Computed values

Compound & Space group & Case & Theory & Remark & Distance between the Al-N neighbours that the load stretches most (at 17.5% shear strain) [Å] & Distance between the Al-N neighbours that the load stretches most (at 21% shear strain) [Å] & Distance between the Al-N neighbours that the load stretches most (at 21.9% shear strain) [Å] & Distance between the Al-N neighbours that the load stretches most (at 22.8% shear strain) [Å] & Distance between the Al-N neighbours that the load stretches most (at 24.5% shear strain) [Å] \\
\hline
AlN & P6$_3$mc & ordered alloy with calcium at a site fraction x = 1/8 on the aluminum sublattice, wurtzite structure, neutral Al7CaN8 cell of symmetry Cm, in shear on (10-10) along [-12-10], other stresses relaxed & r²SCAN & the cell distorts with no load, and only one orientation of that was followed & 1.962 & 1.990 & 2.001 & 2.015 & 2.136 \\